Computed values

Q: What does PBEsol give for Hg₃NiTi₈ in P4/mmm?
A: The elastic constant C33 is 151.5 GPa, the elastic constant C44 is 74.43 GPa, the Poisson's ratio (Hill average) is 0.340, the longitudinal speed of sound in a polycrystal is 4.649 km/s, the transverse speed of sound in a polycrystal is 2.287 km/s and the elastic Debye temperature is 298.9 K.

Q: What does r2SCAN give for SrLa3Mg4 in P4/mmm?
A: The elastic constant C33 is 39.70 GPa, the elastic constant C44 is 31.24 GPa, the Poisson's ratio (Hill average) is 0.251, the longitudinal speed of sound in a polycrystal is 3.785 km/s, the transverse speed of sound in a polycrystal is 2.183 km/s and the elastic Debye temperature is 225.7 K.

Q: What does PBEsol give for NaO₂Sc in P6₃/mmc?
A: The elastic constant C33 is 192.6 GPa, the elastic constant C44 is 34.33 GPa, the Poisson's ratio (Hill average) is 0.252, the longitudinal speed of sound in a polycrystal is 7.469 km/s, the transverse speed of sound in a polycrystal is 4.301 km/s and the elastic Debye temperature is 626.1 K.

Q: What does r2SCAN give for Si₃Zr in Pm-3m?
A: The elastic constant C33 is 142.4 GPa, the elastic constant C44 is 61.61 GPa, the Poisson's ratio (Hill average) is 0.322, the longitudinal speed of sound in a polycrystal is 6.182 km/s, the transverse speed of sound in a polycrystal is 3.167 km/s and the elastic Debye temperature is 422.5 K.